Computed values

1. YIrH₅ (Immm): r²SCAN interband ε2 (3 eV) 1.6, interband ε2 (5 eV) 8.6
2. YInSn₂ (P4/mmm): r²SCAN interband ε2 (0.5 eV) 95, interband ε2 (0.75 eV) 64, interband ε2 (1 eV) 44, interband ε2 (1.25 eV) 35, interband ε2 (1.5 eV) 32, interband ε2 (2 eV) 22